Computed values

DFT-r2SCAN run on amorphous 2:1:1 indium-gallium-zinc oxide, O atom (bonded to 3 In and 1 Zn; to 2 In and 1 Zn without the defect; 2.52 Å from the defect) at an O vacancy with one H 2.3 Å away (charge -1; as H on metal; the missing O was bonded to 1 In and 2 Ga; the metals nearest to the vacant site are Ga at 1.7 Å, In at 1.7 Å, Ga at 2.2 Å, Zn at 3.2 Å and In at 3.2 Å) (remark: such values missed their lab check; a learned potential made the glass; it may ionize in a larger cell; metals trap two of the electrons, and in HSE06 such forms are almost never as stable as charge +1; the sign means little, as η is near 1) finished: ¹⁷O C_Q = -3.61 MHz, EFG asymmetry parameter η = 0.97
PBEsol on r²SCAN+rVV10 geometries run on a shorted capacitor of polar (Pca21) Hf0.5Zr0.5O2 (001) between Si-ended CoSi2(001) electrodes, 8 cation planes thick, ordered alloy, fluorite-type CoSi2 strained to fit the film, abrupt single-domain model, polarization counted from cubic fluorite, with 1/2 F added for each outermost cation at its top interface (remark: not checked against measurements; the electrode is strained by up to 5.1%; an electrode reconstructed; such voltages were far off in lab checks, mostly with the wrong sign) finished: built-in voltage V_bi (top minus bottom electron barrier, D = 0) = -0.02 V
r²SCAN+rVV10 run on one Mn adatom at the triangular-microfaceted B step of the Mg(0001) surface finished: energy change for attachment to the step from the lower terrace, relative to the terrace site = -0.815 eV
HSE06 (partly with r²SCAN force constants) + T-matrix and Boltzmann transport run on α-Al2O3 [R-3c], Bi on Al's site, charge +2, no free-carrier scattering, 1e20 defects/cm³, 300 K, relaxation-time approximation (remark: the same calculation in r2SCAN missed its lab check on dopants that give free carriers; the defect's scattering is probably a little low; may not be converged in the phonon mesh) finished: phonon frequency f_50 at 50% of the accumulated κ_ph = 5.4 THz, MFP below which phonons contribute 50% of the lattice thermal conductivity = 25 nm
rev-vdW-DF2 run on reaction Mo(CH2CHCH2)Cp(CO)2(g) + 1/5 NH3(g) → Mo(s) + 13/5 CH2CCH2(g) + 1/5 HCN(g) + 2 CO(g) (remark: this method missed its lab check, putting depositions too far uphill) finished: reaction energy (electronic) = 5.89 eV, Gibbs reaction energy at 200 °C, all gases at 1 bar each = 2.63 eV, Gibbs reaction energy at 300 °C, all gases at 1 bar each = 2.03 eV, Gibbs reaction energy at 400 °C, all gases at 1 bar each = 1.44 eV
HSE06-D3(BJ)//r²SCAN+rVV10 with a CCSD(T) cluster correction run on Ge(111), with one H on each top Ge atom, etch step (*Ge)SiH2(OH) + H(g) → *Ge• + SiH3(OH)(g) (H• breaking the last Si-Ge back bond, from the Si side), 1.25 nm² cell (remark: this method missed its lab check on barriers; no saddle was found; semilocal DFT tends to lower or remove radicals' barriers) finished: max_(i<j) (E_j − E_i) along the reaction path, including desorption = 0.28 eV
LAK on r²SCAN geometries run on a-Ga-Zn-O (cation ratio Ga:Zn = 2:1), O atom (bonded to 2 Ga and 1 Zn; 2.49 Å from the defect) at interstitial H (charge -1; as a hydroxyl; nearest metals Ga at 2.4 Å, Zn at 2.6 Å, Zn at 2.7 Å, Zn at 3.1 Å and Ga at 3.2 Å) (remark: such values missed their lab check; a learned potential made the glass; metals trap two of the electrons; the sign means little, as η is near 1) finished: ¹⁷O C_Q = 4.74 MHz
HISS run on diamond cubic Si [Fd-3m], interstitial C, net spin 0 μB at charge 0 and 1 μB at charge -1 (remark: such values missed their lab check) finished: luminescence band width at 0 K for capture of an electron by the defect with charge 0 = 0.04 eV, emission bandwidth at 0 K for hole capture by a center of charge -1 = 0.17 eV
r²SCAN ΔSCF run on amorphous In-Ga oxide (In:Ga = 3:1), O atom (of a hydroxyl; neighbours Ga at 1.94 Å (which has 4 O), In at 2.29 Å (5 O), In at 2.35 Å (6 O); H at 0.978 Å; 0.98 Å from the defect) at interstitial H (charge +1; as a hydroxyl; nearest metals Ga at 2.4 Å, In at 2.6 Å, In at 2.7 Å, In at 3.4 Å and In at 3.6 Å) (remark: a learned potential made the glass; without the cell's charged background, about 0.2 eV higher per unit of positive charge) finished: E_B(O 1s) − ⟨E_B(O 1s, defect-free film)⟩ = 2.82 eV
r²SCAN-D4/SMD//B3LYP-D4 run on aqueous Si–Si hydrolysis of the silicon model cluster Si(SiH3)(OH)2–SiH3, 4 further explicit waters, in pure water, direct path with no adduct (remark: this method missed its lab check) finished: overall free-energy barrier ΔG‡ (25 °C, largest climb from the reactants or any earlier minimum) = 78.9 kJ/mol, log10 of the per-bond transition state theory rate in s⁻¹ at 25 °C in pure H2O = -1.0
r²SCAN on HSE06 geometries run on monoclinic ZrO2, V_O-Ca_Zr, charge -1, spin 1/2, on the O site with 3 Zr at a mean 2.09 Å, about C1 symmetry, nucleus: Zr with 7 O at 2.06 to 2.27 Å, 3.4 Å from the atom with the most spin (remark: hardly checked against measurements for such a metal; the orbital term is left out, and may be large; the isotropic part lacks core polarization; in a test radical the isotropic part was over 25% off the all-electron value) finished: ⁹¹Zr dipolar hyperfine term T (A∥ = a_iso + 2T) = 0.45 MHz
LAK on r²SCAN geometries run on a-In-Zn-O (cation ratio In:Zn = 2:1), O atom (bonded to 1 In and 2 Zn; to 2 In and 2 Zn without the defect; 3.22 Å from the defect) at interstitial H (charge -1; as a hydroxyl; nearest metals Zn at 2.4 Å, Zn at 2.5 Å, In at 2.7 Å, In at 2.8 Å and In at 3.0 Å) (remark: such values missed their lab check; a learned potential made the glass; metals trap two of the electrons, and in HSE06 such forms are almost never as stable as charge +1; includes a lasting rearrangement of the glass; the sign means little, as η is near 1) finished: ¹⁷O C_Q = 1.58 MHz
r²SCAN+rVV10 on rescaled r²SCAN geometries run on ScAl [Pm-3m], V_Sc–S complex, S next to 7 Sc and 3 Al, one Al atom moved from its own site to a site of Sc, including the vacancy's formation, S taken from S2 gas, removed Sc referred to the pure element (remark: not checked against measurements) finished: solution energy E_sol excluding zero-point energy = -0.48 eV, impurity solution energy after r2SCAN zero-point correction = -0.46 eV
HSE06 on r²SCAN geometries run on Zn2SnO4 (P4122) doped to 1.5×10²¹ cm⁻³ with Zr on the Zn sublattice (6.25% of sites), periodic array of neutral dopants, site beside 6 O, at the undoped r2SCAN lattice, site symmetry 2, no spin-orbit coupling (remark: not checked against measurements; another form is close in energy, and other methods may prefer it) finished: folding-corrected band slope dE/dk at the Fermi surface relative to the undoped band's = 0.96, band-unfolding weight on the Fermi surface = 93 %, proportion of the band's wavefunction weight on Zr sites at E = E_F = 2.9 %, wavefunction weight of the undoped band on the replaced atom at k_F = 0.8 %
r²SCAN-D4/SMD//B3LYP-D4 run on cleavage of the Si–Si bond in the Si cluster model SiH2(OH)-SiH3 by aqueous NH2O⁻, 3 further explicit waters, etchant at 1 mol/L, associative path (remark: this method missed its lab check; the change with temperature is unreliable) finished: log10 of the reaction rate per bond in 1/s from the Eyring equation at 80 °C with 1 M etchant = 6.9
DD-RSH-CAM run on cubic ZnS, W_Zn finished: lower limit of the stable charge states = -1 e